Calculated properties

[ωB97X-D3(BJ)] gaseous RuH(C2H5)(PH2)Cp(CO): dipole moment μ = 4.25 D
[HSE06 ΔSCF on r2SCAN+rVV10 geometries] hydroxylated monoclinic ZrO2(-111), with 4.5 bridging OH per nm², C atom (bonded to 3 H and C) of intact adsorbed Si(nPr)Cl3, coverage 0.75 per nm² (remark: not checked against measurements; partly dissociated, with a bond stretched by over 18%; at best metastable, as a reacted form is lower; a bond of the surface opens): core-level C 1s binding-energy shift (relative to C bonded to 3 H and C in gaseous Si(nPr)Cl3) = -1.49 eV
[DFT (PBEsol)] polar orthorhombic (Pca21) HfO₂ with Mg on 3.12% of the cation sites and Nb on 6.25% of the cation sites, zero stress, single Hf₂₉Nb₂MgO₆₄ SQS cell, homogeneous polarization switching with polar and spacer layers interchanged (remark: not checked against measurements; another path to the same state is lower): switching barrier Eb = 78.1 meV per formula unit
[RPBE on r2SCAN geometries] orthorhombic TiSi₂ (Cmcm, no. 63), Mg diffusion by exchange with a vacancy, Si-site substitution plus Si vacancy, a < c < b cell convention (remark: the same calculation in r2SCAN missed its lab check): diffusion activation energy at constant vacancy concentration = 0.65 eV
[r2SCAN meta-GGA] trigonal Al₃Ni₂ (P3̄m1, no. 164), Be diffusion by exchange with a vacancy, replacing aluminum, with an aluminum-site vacancy as its partner: Bader charge on Be at the saddle point = 1.37 e, magnetic moment of Be at the transition state = 0 μ_B, relaxation volume at the saddle point = -6.5 Å^3, minimum Be-Ni distance at the transition state = 2.31 Å, minimum Be-Al distance at the transition state = 2.65 Å
[r2SCAN on HSE06 geometries] beta-Ga₂O₃, complex formed by Ga-site Zn and a Li interstitial, charge +1, spin 1/2, on the Ga site with 4 O at a mean 1.84 Å, about C1 symmetry, nucleus: Ga with 4 O at 1.82 to 1.88 Å, 3.12 Å from the atom with the most spin: ⁶⁹Ga quadrupole coupling constant = 21.7 MHz, spin density integrated over the atom's Voronoi cell = -0.004 electrons
[r2SCAN + one-dimensional multiphonon theory with HSE06 coupling] sapphire (Al₂O₃), Al-site Ta, spin state with total moment 2 μB for defect charge 0 and 3 μB for defect charge -1 (remark: such values missed their lab check badly, and real capture can be far faster): direct multiphonon-emission cross section for conduction-band electron capture at 300 K, q = 0 = 1.9e-15 cm²
[r2SCAN+rVV10] rutile-phase TiO₂ doped substitutionally with 1 In in place of Ti and interstitially with 1 Li per 16 formula units, lowest-energy configuration found, zero stress, space group P1 (remark: not checked against measurements; the rutile cell can't hold a distortion that may lower it): In-site ECoN = 6, greatest distance of any In atom from its ideal site = 0.09 Å, greatest distance of any O atom from its ideal site = 0.27 Å, average Li bond length = 1.938 Å, smallest nearest-neighbor distance around Li = 1.819 Å, Li-site ECoN = 5
[rev-vdW-DF2] the reaction RuO(dmpd)* → RuO* + dmpd* on Ru(0001), dmpd: 2,4-dimethylpentadienyl (remark: this method missed its lab check; close to its periodic image, so may depend on the cell's size; the barrier may be far too high, as the path may not begin at the reactant's lowest pose; the saddle is mainly another motion than the bond's breaking): activation energy from the adsorbed reactant = 0.84 eV
[ωB97M-V/SMD//B3LYP-D4 with no outer waters] aqueous reaction [AsO₂(C₂H₃O₂)(OH)]⁻ + C₂H₄O₂ → [AsO(C₂H₃O₂)₂(OH)₂]⁻, ligand, in any protonation state: acetate (remark: not checked against measurements, and ωB97M-V/SMD's mean absolute error on binding constants is 9.3 log units): log K value for the reaction at 25 °C = -4.0, standard Gibbs free energy of reaction at 25 °C = 22.9 kJ mol⁻¹
[r2SCAN+rVV10] GaAs(110), with one OH on each top Ga and one H on each top As, band of the O-H stretch of OH bonded to Ga (5 modes per cell) at the reacting site before the step O-H* + MoO2Cl2 → O-MoO2Cl* + HCl, 1.4 nm² cell (remark: not checked against measurements): absolute IR intensity A per cell (E-field perpendicular to the surface) = 49 km/mol
[r2SCAN on HSE06 geometries] baddeleyite-type HfO₂, complex formed by O-site F and Hf-site Nb, charge 0, spin 1, on the O site with 3 Hf at a mean 2.08 Å, about C1 symmetry, nucleus: Nb with 6 O at 2.09 to 2.27 Å and 1 F at 2.22 Å, part of the defect and with the most spin (remark: not checked against measurements): ⁹³Nb quadrupolar coupling constant (CQ) = -45.7 MHz
[r2SCAN meta-GGA] cubic diamond (C), substitutional Ca atom, electrically neutral (remark: rough, as its electronic state depends on the k-points; sensitive to a small gap between the defect's levels): smallest eigenvalue of the on-site force-constant matrix of Ca = 19.9 eV/Å², intermediate principal value of the onsite force-constant tensor Φii of the calcium atom = 29.7 eV/Å², on-site force constant of Ca along the stiffest direction = 60.6 eV/Å²
[r2SCAN + T-matrix and Boltzmann transport] rhombohedral GaInZnO₄ (R3m, no. 160), Zn-site Ca, ordered host, 1×10²⁰ defects per cm³ in charge state 0 (remark: this method missed its lab check; the real, disordered material conducts heat much less well): mode-averaged phonon-defect scattering rate at 0.5 THz with only the interatomic force constants (IFCs) perturbed = 0.040 ns⁻¹, mode-averaged phonon-defect scattering rate at 1 THz with only the interatomic force constants (IFCs) perturbed = 0.67 ns⁻¹, mode-averaged phonon-defect scattering rate at 1.5 THz with only the interatomic force constants (IFCs) perturbed = 6.2 ns⁻¹
[DFT (PBEsol)] perovskite CaTiO₃ with 1 substitutional Sc_Ti and 1 interstitial H in 8 formula units, lowest-energy configuration found, zero stress, space group P1 (remark: not checked against measurements): frequency of the lowest optical mode at Γ in the 41-atom cell without LO-TO splitting = 65 cm^-1, highest zone-centre optical phonon frequency in the 41-atom cell without LO-TO splitting = 2766 cm^-1
[RPBE on rescaled r2SCAN geometries] orthorhombic NiSi (Pnma, no. 62), self-supporting film (orientation (100), thickness 1.28 nm), 20 atomic layers, Si termination top and bottom, bulk-truncated d12(Si–Ni) = 0.87 Å, ordered O adatoms (5.4 nm⁻²) on the top face only (remark: not checked against measurements): [E(slab + n O) − E(slab) − (n/2) E(O₂)]/n without ZPE = -2.86 eV